- RhSi (#62), Rh-site Os: DFT (r2SCAN) (remark: not checked against measurements) dissolution energy of Os with elemental bulk Os and Rh as reference states 1.01 eV